crystal & space group & case & functional & work function [eV] \\
\hline
Al2 Ni6 Tm3 (100) & Im$\bar{3}$m, No. 229 & top layer Tm$_{4}$Ni$_{4}$, then 4 Ni & DFT-r2SCAN & 3.19 \\